rev-vdW-DF2 gives the Ru(CH2CHCH2) + O → Ru(CH2CCH2) + OH reaction with all species adsorbed on Ru(0001) (remark: this method missed its lab check) an Ea relative to separately adsorbed reactants of 1.82 eV.
rev-vdW-DF2 predicts that the reaction Mo(OH)Cl4* + H* → MoCl4* + H2O* on Mo(321) (remark: this method missed its lab check; only an estimate, as no saddle converged; the top lies below the separated reactants or products) has an Ea relative to separately adsorbed reactants of 0.52 eV.